{"formula": "hexagonal sodium lithium telluride NaLiTe", "sg": "P-62m, no. 189", "case": "substitutional Bi on the Te site (next to 6 Li and 3 Na), 11.1% Bi-doped", "xc": "DFT-r2SCAN", "total spin moment per cell [μB]": 1, "max. atomic spin moment ms [μB]": 0.355}
{"formula": "trigonal MoTa4Si3C8", "sg": "P3m1, no. 156", "case": "substitutional B on the C site (site 4 of 8), 1 out of 24", "xc": "r2SCAN+D3(BJ)", "substitution energy E_sub [eV]": 0.32}
{"formula": "ζ′-SnAu5", "case": "substitutional Ga on the Au site (next to 9 Au and 3 Sn), 1 out of 20", "xc": "DFT-r2SCAN", "remark": "doubtful", "substitution energy E_sub [eV]": 0.02}
{"formula": "HfPt2Ni", "sg": "P4/mmm", "case": "Fe substituting for Hf, 1 in 8", "xc": "DFT-r2SCAN", "substitution energy E_sub [eV]": 2.68}
{"formula": "monoclinic tantalum niobium tungsten silicide Ta2NbWSi8", "sg": "P2/m, no. 10", "case": "substitutional vanadium on the Ta site (site 2 of 2), 1 out of 8", "xc": "DFT-r2SCAN", "a [Å]": 6.519, "unit cell dimension b [Å]": 3.238, "unit-cell parameter c [Å]": 8.672, "mean dopant–neighbour distance over the 10 closest atoms [Å]": 2.625, "relative change in volume per atom [%]": -0.738}
{"formula": "tetragonal intermetallic BaScAu", "sg": "P4/nmm, no. 129", "case": "(100) facet, film thickness 12.0 Å", "xc": "r2SCAN+D3(BJ)-ATM", "surface formation energy [J m-2]": 0.86}
{"formula": "Hg2SSe", "sg": "I-42d", "case": "(110) surface, 10.6 Å film", "xc": "DFT-r2SCAN", "EA [eV]": 4.96}
{"formula": "CoPt", "sg": "P4/nmm", "expt.": "CoPt (tetragonal, P4/mmm): saturation moment per atom = 1.18 μB (low temperature)", "xc": "DFT-r2SCAN", "net magnetization [μ_B/atom]": 1.15}
{"formula": "orthorhombic indium gallium aluminum phosphide InGa3AlP5", "sg": "Imm2, no. 44", "case": "(100) facet, film thickness 5.9 Å", "xc": "DFT-PBEsol", "valence band maximum below the vacuum level [eV]": 5.29}
{"formula": "orthorhombic TiGeTe4", "sg": "Cmc2_1, no. 36", "xc": "SevenNet-0+D3(BJ) (machine-learned potential)", "bulk modulus [GPa]": 31}
{"formula": "orthorhombic intermetallic TiAl5", "sg": "Cmmm, no. 65", "case": "neutral interstitial H atom, Al-rich limit, 36-atom supercell", "xc": "DFT-HSE06", "remark": "doubtful: it includes the strain energy of another functional's geometry", "defect formation energy [eV]": 0.45}
{"formula": "orthorhombic bismuth niobium oxide Bi3NbO7", "sg": "C222_1, no. 20", "case": "neutral Nb monovacancy, supercell of 44 atoms", "xc": "r2SCAN+D3(BJ)", "theoretical maximum gap around the Fermi energy [eV]": 1.409, "theoretical HOMO-LUMO energy gap ΔEHL [eV]": 0.000}
{"formula": "cubic intermetallic MnRhCoZn", "sg": "F-43m, no. 216", "case": "neutral antisite Co on the Zn sublattice, 32-atom supercell, elemental reference states", "xc": "r2SCAN+rVV10", "defect formation energy [eV]": 0.17}
{"formula": "Zr3O2", "case": "(10-11) film, about 12 Å thick, with Hf for the outermost Zr", "xc": "OFR2", "vacuum work function [eV]": 3.05}
{"formula": "monoclinic palladium zinc oxide Pd3Zn2O8", "sg": "C2/m, no. 12", "xc": "MACE-MPA-0 (machine-learned potential)", "lowest optical phonon frequency at Γ (imaginary shown as negative) [cm^-1]": 111.7}
{"formula": "monoclinic In6NPAs4", "sg": "Pm, no. 6", "case": "substitutional Te on the As site (site 2 of 4), 1 out of 8", "xc": "rMS-RPBEl", "remark": "doubtful: it includes the strain energy of another functional's geometry", "substitution energy E_sub [eV]": 0.03}
{"formula": "trigonal Zn5CdS4Te2", "sg": "P3m1, no. 156", "case": "substitutional Bi on the Te site (site 1 of 2), 1 out of 8", "xc": "DFT-r2SCAN", "a [Å]": 4.028, "unit-cell parameter c [Å]": 20.04, "mean dopant–neighbour distance over the 4 closest atoms [Å]": 2.621, "relative change in volume per atom [%]": 0.074}
{"formula": "hexagonal Mo2STe3", "sg": "P-6m2, no. 187", "xc": "DFT-HSE06", "theoretical HOMO-LUMO energy gap ΔEHL [eV]": 0.000}
{"formula": "α-Cu3V2O8", "sg": "P-1", "case": "Br substituting for O (site 2 of 4), 1 in 16", "xc": "r2SCAN+D3(BJ)-ATM", "remark": "doubtful: it includes the strain energy of another functional's geometry", "substitution energy E_sub [eV]": 2.41}
{"formula": "Cr4Ni", "sg": "Fmmm", "case": "(001) surface, 9.9 Å film", "xc": "N12", "vacuum work function [eV]": 4.46}
{"formula": "tetragonal intermetallic Nb2RhCo", "sg": "P4/mmm, no. 123", "xc": "PET-OMat-S (machine-learned potential)", "bulk modulus [GPa]": 198}
{"formula": "monoclinic Cu2MgP2O8", "sg": "C2, no. 5", "case": "neutral Cu monovacancy (site 1 of 2), supercell of 52 atoms", "xc": "DFT-PBEsol", "remark": "doubtful: two programs disagree under PBEsol", "total spin moment per cell [μB]": 5}
{"formula": "rhombohedral intermetallic Mg4RhAu2Ag", "sg": "R-3m, no. 166", "case": "neutral Au monovacancy, 32-atom supercell, elemental reference states", "xc": "DFT-r2SCAN", "defect formation energy [eV]": 1.72}
{"formula": "orthorhombic barium manganese zinc selenide BaMnZnSe3", "sg": "Cmcm, no. 63", "xc": "r2SCAN+rVV10", "total spin moment per cell [μB]": 30, "max. atomic spin moment ms [μB]": 4.612}
{"formula": "orthorhombic KRb2OCl", "sg": "Cmcm, no. 63", "case": "(110) facet, film thickness 15.8 Å", "xc": "optPBE-vdW", "EA [eV]": 1.84}
{"formula": "tetragonal intermetallic Cu5GaAl2", "sg": "I4/mmm, no. 139", "xc": "PET-OMAD-S (machine-learned potential)", "remark": "without LO-TO splitting", "highest phonon wavenumber at q = 0 (without LO–TO splitting) [cm^-1]": 305}
{"formula": "monoclinic intermetallic Pd2Au2Ag3", "sg": "C2/m, no. 12", "case": "(110) facet, film thickness 7.3 Å", "xc": "DFT-HSE06", "theoretical band-gap energy [eV]": 0.00}
{"formula": "monoclinic sodium thallium sulfide NaTlS3", "sg": "Cm, no. 8", "case": "substitutional Cl on the S site (next to 2 S), 1 out of 18", "xc": "DFT-PBEsol", "substitution energy E_sub [eV]": -0.69}
{"formula": "La2O", "sg": "P4/mmm", "xc": "DFT-r2SCAN", "electronic density of states near the Fermi level (within about 0.4 eV) [states/eV per atom]": 0.872}
{"formula": "tetragonal intermetallic Mg4Au3Ga", "sg": "P4/mmm, no. 123", "case": "(110) facet, film thickness 6.9 Å", "xc": "DFT-r2SCAN", "surface formation energy [J m-2]": 0.83}
{"formula": "monoclinic IrCs4SO3", "sg": "Cm, no. 8", "xc": "DFT-PBEsol", "theoretical density [g/cc]": 5.312, "avg. NN distance rNN [Å]": 2.377, "a [Å]": 12.44, "unit cell dimension b [Å]": 5.555, "unit-cell parameter c [Å]": 8.255, "angle β between the conventional lattice vectors a and c [°]": 118.3}
{"formula": "orthorhombic intermetallic SrLaAu3", "sg": "Cmcm, no. 63", "case": "(001) facet, film thickness 4.6 Å", "xc": "DFT-PBEsol", "vacuum work function [eV]": 3.52}